According to r2SCAN+rVV10, La10Bi3Te3 (space group P-62m) has a mean La Bader volume of 29.2 Å^3, a mean Bi Bader volume of 40.3 Å^3 and a mean Te Bader volume of 38.2 Å^3.